First-principles data

MgCu$_{5}$ (P$\bar{6}$2m) by HSEsol -> volume 12.5 Å³/atom